DFT results

capacitor at V = 0 (film: wurtzite AlN (0001), both electrodes: HfN (111) with Hf termination), 8-cation-layer monodomain film, abrupt interfaces, NaCl-type HfN strained to match by self-consistent HSE06 on r2SCAN+rVV10 geometries (remark: not checked against measurements; a hybrid is unreliable in the metal) → out-of-plane internal field E_int in the film (positive if parallel to the polarization) 9.9 MV/cm
a shorted capacitor of polar (Pca21) HfO2 (001) between W(110) electrodes, 8 cation planes thick, bcc W strained to fit the film, abrupt single-domain model, polarization counted from cubic fluorite by PBEsol on r2SCAN+rVV10 geometries (remark: not checked against measurements) → out-of-plane internal field E_int in the film (positive if parallel to the polarization) 1.4 MV/cm